* Tl2HgSb2Te5 [R3m, no. 160]: r2SCAN+rVV10 mass per unit volume 7.31 g cm⁻³, formation energy ΔEcp relative to the most competing phases 26 meV/atom, cohesive energy 2.56 eV/atom
* LaOsSi3 [I4mm]: DFT-r2SCAN mean atomic volume 18.4 Å³/atom
* BaSrTc2O6 [Fm-3m], transition: Néel: r2SCAN linear response θCW (linear response) -1053 K, magnon band width W_mag (linear-response method) 251 meV, linear-response magnon speed 88.2 km s⁻¹
* LiBaP [P-6m2, no. 187]: G0W0 with the Wannier-Mott model (from r2SCAN) lowest G₀W₀-BSE excitation energy at Q = 0 1.49 eV
* Ca2CO4 [Fddd, no. 70]: DFT-HSE06 computed band gap Eg 6.24 eV
* WOsB8 [Pmma, no. 51]: DFT-PBE mass per unit volume 9.37 g cm⁻³, formation energy ΔEcp relative to the most competing phases 74 meV/atom, cohesive energy 6.81 eV/atom, Fermi-level density of states 0.21 per eV per atom
* K4Ag3O4 [C2/m, no. 12]: DFT-r2SCAN mass per unit volume 4.02 g cm⁻³, cohesive energy 2.93 eV/atom
* caesium tellurite (Cs2TeO3) [P321, no. 150]: r2SCAN+rVV10 mass per unit volume 4.76 g cm⁻³, formation energy ΔEcp relative to the most competing phases -124 meV/atom, cohesive energy 3.77 eV/atom